compound  space group  system  theory  remark  site-projected net spin of p character (PAW sphere) [electrons]
beta-silicon nitride  P6₃/m, No. 176  point defect Si(N), charge 0, spin 1/2, on the N site with 3 Si at a mean 1.73 Å, about C3h symmetry, nucleus: N with 3 Si at 1.71 to 1.74 Å, 3.04 Å from the atom with the most spin, mean of 6 alike  HSE06  this charge is never the stable one  0.008
monoclinic hafnium oxide  P2₁/c, No. 14  point defect Au(Hf), charge -2, spin 1/2, about C1 symmetry, nucleus: O with 4 Hf at 2.10 to 2.29 Å, 4.47 Å from the atom with the most spin  HSE06  -  0.008
alpha-quartz SiO2  P3221  Cu on Si's site, charge -1, spin 1, about C2 symmetry, nucleus: O with 2 Si at 1.60 to 1.62 Å, 4.33 Å from the atom with the most spin, mean of 2 alike  HSE06  -  0.006
α-alumina  R-3c, No. 167  nearest-neighbor V(O)–V(O) pair, charge -1, spin 1/2, about Ci symmetry, nucleus: O with 4 Al at 1.84 to 1.97 Å, 3.04 Å from the atom with the most spin, mean of 2 alike  HSE06  -  0.007